Simulation summary

compound; space group; system; functional; remark; result
MgO (magnesia); -; vacant Mg site, overall spin moment 2 μB when the defect charge is 0, 1 μB when it is -1; HISS; "the carrier changes its orbital on the way; from an extrapolated curve; such barriers missed their lab check, and real ones can be far lower"; classical capture barrier from the configuration-coordinate curves (hole capture at charge -1) 0.01 eV
Ge (germanium); -; In-vacancy complex, overall spin moment 1 μB when the defect charge is -2, 0 μB when it is -3; hybrid DFT (HSE06); "it has rearranged away from the named sites; depends on the cell's size; such barriers missed their lab check, and real ones can be far lower"; "classical capture barrier from the configuration-coordinate curves (electron capture at charge -2) 0.28 eV; Marcus capture barrier (electron capture at charge -2) 0.35 eV"
monoclinic hafnia; -; Ni at an interstitial site, overall spin moment 0 μB when the defect charge is 0, 1 μB when it is -1; hybrid DFT (HSE06); "one charge is never the lowest (negative U); such barriers missed their lab check, and real ones can be far lower"; classical capture barrier from the configuration-coordinate curves (electron capture at charge 0) 0.11 eV
alpha-aluminum oxide; -; Pt dopant on an Al site, overall spin moment 2 μB when the defect charge is -1, 1 μB when it is -2; hybrid DFT (HSE06); "one charge is never the lowest (negative U); from an extrapolated curve; such barriers missed their lab check, and real ones can be far lower"; "classical capture barrier from the configuration-coordinate curves (electron capture at charge -1) 0.02 eV; classical capture barrier from the configuration-coordinate curves (hole capture at charge -2) 2.14 eV"
bixbyite yttria; -; N dopant on an O site, overall spin moment 0 μB when the defect charge is +1, 1 μB when it is 0; DD-r2SCAN; "one charge is never the lowest (negative U); the spin is unsure; a lower electronic state was found; the carrier changes its orbital on the way; one vibration describes it poorly; the host also self-traps holes; such barriers missed their lab check, and real ones can be far lower"; classical capture barrier from the configuration-coordinate curves (hole capture at charge 0) 0.04 eV
alpha-quartz silicon dioxide; P3221; S dopant on an O site paired with a Zr dopant on a Si site, overall spin moment 1 μB when the defect charge is -1, 0 μB when it is -2; HISS; "it has rearranged away from the named sites; a lower electronic state was found; one vibration describes it poorly; such barriers missed their lab check, and real ones can be far lower"; "classical capture barrier from the configuration-coordinate curves (electron capture at charge -1) 0.67 eV; Marcus capture barrier (electron capture at charge -1) 0.25 eV"
monoclinic ZrO2; P21/c; As on O's site, on the O site with 3 Zr neighbours at a mean 2.09 Å, net spin 1 μB at charge 0 and 0 μB at charge -1; hybrid DFT (HSE06); "it has rearranged away from the named sites; one charge is never the lowest (negative U); such barriers missed their lab check, and real ones can be far lower"; "classical capture barrier from the configuration-coordinate curves (electron capture at charge 0) 0.28 eV; Marcus capture barrier (electron capture at charge 0) 0.28 eV"
zircon-type ZrSiO4; -; F dopant on an O site, overall spin moment 0 μB when the defect charge is +1, 1 μB when it is 0; hybrid DFT (HSE06); "one charge is never the lowest (negative U); from an extrapolated curve; such barriers missed their lab check, and real ones can be far lower"; "classical capture barrier from the configuration-coordinate curves (electron capture at charge +1) 0.01 eV; Marcus capture barrier (electron capture at charge +1) 0.02 eV"
GaN (gallium(III) nitride); -; Be dopant on a Ga site paired with a vacant N site, overall spin moment 0 μB when the defect charge is +2, 1 μB when it is +1; DFT (r2SCAN); "one charge is never the lowest (negative U); from an extrapolated curve; such barriers missed their lab check, and real ones can be far lower"; classical capture barrier from the configuration-coordinate curves (electron capture at charge +2) 0.21 eV
rhombohedral LAO; -; Mn dopant on an Al site, overall spin moment 3 μB when the defect charge is +1, 4 μB when it is 0; DD-r2SCAN; "the carrier changes its orbital on the way; from an extrapolated curve; such barriers missed their lab check, and real ones can be far lower"; classical capture barrier from the configuration-coordinate curves (electron capture at charge +1) 0.62 eV
HfZrO4 (HZO); Pc; Cr dopant on a Hf site, overall spin moment 3 μB when the defect charge is -1, 4 μB when it is -2; HISS; "from an extrapolated curve; such barriers missed their lab check, and real ones can be far lower"; classical capture barrier from the configuration-coordinate curves (electron capture at charge -1) 0.01 eV
4H-SiC; P63mc; As on Si's site next to a vacancy of Si, on the hexagonal site of Si and the quasi-cubic site of Si, net spin 2 μB at charge +1 and 3 μB at charge 0, in a metastable form at charge +1; DFT (r2SCAN); "the same atoms are lower as another defect; may be a broken-symmetry spin state; the spin is unsure; such barriers missed their lab check, and real ones can be far lower"; "classical capture barrier from the configuration-coordinate curves (hole capture at charge 0) 0.02 eV; Marcus capture barrier (hole capture at charge 0) 0.02 eV"
AlN (aluminum nitride); -; Os dopant on an Al site, overall spin moment 3 μB when the defect charge is -2, 2 μB when it is -3; HISS; such barriers missed their lab check, and real ones can be far lower; "classical capture barrier from the configuration-coordinate curves (electron capture at charge -2) 0.04 eV; Marcus capture barrier (electron capture at charge -2) 0.04 eV"
GaP (gallium(III) phosphide); -; Re dopant on a Ga site, overall spin moment 1 μB when the defect charge is +1, 0 μB when it is 0; hybrid DFT (HSE06); "from an extrapolated curve; such barriers missed their lab check, and real ones can be far lower"; classical capture barrier from the configuration-coordinate curves (hole capture at charge 0) 0.25 eV
β-gallium(III) oxide; C2/m; S dopant on an O site paired with a vacant Ga site, CN(Ga site) = 4 O at 1.84 Å on average, CN(O site) = 3 Ga at 1.87 Å on average, total moment 0 μ_B in the +1 charge state and 1 μ_B in the 0 charge state; DD-r2SCAN; "one charge is never the lowest (negative U); the same atoms are lower as another defect; a lower electronic state was found; it has rearranged away from the named sites; the host also self-traps holes; such barriers missed their lab check, and real ones can be far lower"; classical capture barrier from the configuration-coordinate curves (hole capture at charge 0) 0.75 eV
hexagonal lanthana; -; Ge dopant on a La site, spin magnetic moments of 1 and 0 μB in charge states 0 and -1, respectively, metastable in charge state 0; HISS; "one charge is never the lowest (negative U); the host also self-traps holes; such barriers missed their lab check, and real ones can be far lower"; "classical capture barrier from the configuration-coordinate curves (hole capture at charge -1) 0.60 eV; Marcus capture barrier (hole capture at charge -1) 0.43 eV"